r²SCAN+U run on CeNa2KI6 in R3 finished: electron density of states mass = 29 m_e, effective density of conduction states at 300 K = 3.9e+21 per cm³, distance to the next conduction band of its spin = 0.00 eV, distance to the conduction bottom of the other spin = 0.89 eV, hole density of states mass = 20 m_e, effective density of valence states at 300 K = 2.2e+21 per cm³
r²SCAN+rVV10 run on C5H4CuN3O in Pnma finished: electron density of states mass = 7.8 m_e, effective density of conduction states at 300 K = 5.5e+20 per cm³, distance to the next conduction band = 0.00 eV, hole mass = 8.1 m_e, hole density of states mass = 13 m_e, effective density of valence states at 300 K = 1.2e+21 per cm³
r²SCAN+U+rVV10 run on Fe2Rb3Cl9 in P-3m1 finished: electron density of states mass = 5.7 m_e, effective density of conduction states at 300 K = 3.4e+20 per cm³, distance to the next conduction band of its spin = 0.05 eV, hole mass = 2.5 m_e, hole density of states mass = 6.8 m_e, effective density of valence states at 300 K = 4.4e+20 per cm³
r²SCAN run on CuSr2O2I in R-3m finished: electron density of states mass = 2.5 m_e, effective density of conduction states at 300 K = 9.9e+19 per cm³, distance to the next conduction band = 1.57 eV, hole mass = 17 m_e, hole density of states mass = 25 m_e, effective density of valence states at 300 K = 3e+21 per cm³
r²SCAN run on zinc molybdate (ZnMoO4) in P2/c finished: electron density of states mass = 1.3 m_e, effective density of conduction states at 300 K = 3.8e+19 per cm³, distance to the next conduction band = 0.65 eV, hole mass = 2.5 m_e, hole density of states mass = 7.0 m_e, effective density of valence states at 300 K = 4.6e+20 per cm³
r²SCAN+U run on SnMn5O8 in C2 finished: electron density of states mass = 0.39 m_e, effective density of conduction states at 300 K = 6.1e+18 per cm³, distance to the next conduction band of its spin = 0.31 eV, hole mass = 6.5 m_e, hole density of states mass = 5.9 m_e, effective density of valence states at 300 K = 3.6e+20 per cm³
r²SCAN run on Ba3Ge6O12N2 in P-3 finished: electron density of states mass = 0.42 m_e, effective density of conduction states at 300 K = 6.7e+18 per cm³, distance to the next conduction band = 1.93 eV, hole mass = 3.7 m_e, hole density of states mass = 3.8 m_e, effective density of valence states at 300 K = 1.9e+20 per cm³
r²SCAN run on RhAlCdS4 in P4122 finished: electron density of states mass = 1.8 m_e, effective density of conduction states at 300 K = 6.1e+19 per cm³, distance to the next conduction band = 0.00 eV, hole mass = 2.1 m_e, hole density of states mass = 3.4 m_e, effective density of valence states at 300 K = 1.6e+20 per cm³
r²SCAN+rVV10 run on Sn3Bi2S6 in C2/m finished: electron density of states mass = 0.31 m_e, effective density of conduction states at 300 K = 4.4e+18 per cm³, distance to the next conduction band = 0.00 eV, hole mass = 0.25 m_e, hole density of states mass = 0.22 m_e, effective density of valence states at 300 K = 2.5e+18 per cm³
r²SCAN+rVV10 run on MgSe in R-3m finished: electron density of states mass = 0.26 m_e, effective density of conduction states at 300 K = 3.4e+18 per cm³, distance to the next conduction band = 1.34 eV, hole mass = 1.0 m_e, hole density of states mass = 4.7 m_e, effective density of valence states at 300 K = 2.6e+20 per cm³
r²SCAN+rVV10 run on CdNaSb in Pnma finished: electron density of states mass = 0.30 m_e, effective density of conduction states at 300 K = 4.2e+18 per cm³, distance to the next conduction band = 0.13 eV, hole mass = 0.48 m_e, hole density of states mass = 0.78 m_e, effective density of valence states at 300 K = 1.7e+19 per cm³
r²SCAN run on SrThB2O6 in R-3 finished: electron density of states mass = 0.58 m_e, effective density of conduction states at 300 K = 1.1e+19 per cm³, distance to the next conduction band = 0.05 eV, hole mass = 3.7 m_e, hole density of states mass = 3.7 m_e, effective density of valence states at 300 K = 1.8e+20 per cm³
r²SCAN+rVV10 run on C9H10BF3N3P in P21 finished: electron density of states mass = 4.8 m_e, effective density of conduction states at 300 K = 2.6e+20 per cm³, distance to the next conduction band = 0.00 eV, hole mass = 5.6 m_e, hole density of states mass = 9.1 m_e, effective density of valence states at 300 K = 6.9e+20 per cm³
r²SCAN+rVV10 run on NbCs2I4F2 in I4/mmm finished: electron density of states mass = 11 m_e, effective density of conduction states at 300 K = 8.7e+20 per cm³, distance to the next conduction band of its spin = 0.00 eV, hole mass = 8.1 m_e, hole density of states mass = 5.2 m_e, effective density of valence states at 300 K = 3e+20 per cm³
r²SCAN run on Hf3PbRb2O8 in R3m finished: electron density of states mass = 1.2 m_e, effective density of conduction states at 300 K = 3.1e+19 per cm³, distance to the next conduction band = 0.37 eV, hole mass = 3.2 m_e, hole density of states mass = 8.5 m_e, effective density of valence states at 300 K = 6.2e+20 per cm³
r²SCAN run on IrLaLi2H8 in P-3 finished: electron density of states mass = 1.5 m_e, effective density of conduction states at 300 K = 4.6e+19 per cm³, distance to the next conduction band = 0.78 eV, hole mass = 0.59 m_e, hole density of states mass = 0.94 m_e, effective density of valence states at 300 K = 2.3e+19 per cm³
r²SCAN run on LiCsSi2O5 in P21 finished: electron density of states mass = 0.47 m_e, effective density of conduction states at 300 K = 8.1e+18 per cm³, distance to the next conduction band = 1.71 eV, hole mass = 19 m_e, hole density of states mass = 17 m_e, effective density of valence states at 300 K = 1.8e+21 per cm³
r²SCAN run on SnCo4Se8 in F-43m finished: electron density of states mass = 0.62 m_e, effective density of conduction states at 300 K = 1.2e+19 per cm³, distance to the next conduction band = 0.42 eV, hole mass = 5.6 m_e, hole density of states mass = 23 m_e, effective density of valence states at 300 K = 2.8e+21 per cm³
r²SCAN+U run on Fe3O4F2 in C2/m finished: electron density of states mass = 1.1 m_e, effective density of conduction states at 300 K = 3.1e+19 per cm³, distance to the next conduction band of its spin = 1.27 eV, distance to the conduction bottom of the other spin = 0.05 eV, hole mass = 1.2 m_e, hole density of states mass = 1.7 m_e
r²SCAN+U run on FeCuPb2Sr2O6 in Pnc2 finished: electron density of states mass = 3.1 m_e, effective density of conduction states at 300 K = 1.4e+20 per cm³, distance to the next conduction band of its spin = 0.00 eV, hole mass = 0.70 m_e, hole density of states mass = 1.5 m_e, effective density of valence states at 300 K = 4.4e+19 per cm³
r²SCAN+rVV10 run on C7H6N2O2S in Pna21 finished: electron density of states mass = 2.5 m_e, effective density of conduction states at 300 K = 9.8e+19 per cm³, distance to the next conduction band = 0.00 eV, hole mass = 5.8 m_e, hole density of states mass = 7.8 m_e, effective density of valence states at 300 K = 5.5e+20 per cm³
r²SCAN+U run on CoCaTeO5 in C2/c finished: electron density of states mass = 0.48 m_e, effective density of conduction states at 300 K = 8.4e+18 per cm³, distance to the next conduction band of its spin = 1.17 eV, hole mass = 22 m_e, hole density of states mass = 17 m_e, effective density of valence states at 300 K = 1.7e+21 per cm³
r²SCAN run on fluorite-type mercuric fluoride finished: electron density of states mass = 0.32 m_e, effective density of conduction states at 300 K = 4.5e+18 per cm³, hole mass = 3.9 m_e, hole density of states mass = 10 m_e, effective density of valence states at 300 K = 8.4e+20 per cm³, distance to the next valence band = 0.00 eV
r²SCAN+U run on CeRbSi2O6 in C2/c finished: electron density of states mass = 24 m_e, effective density of conduction states at 300 K = 2.9e+21 per cm³, distance to the next conduction band of its spin = 0.00 eV, distance to the conduction bottom of the other spin = 0.72 eV, hole density of states mass = 26 m_e, effective density of valence states at 300 K = 3.4e+21 per cm³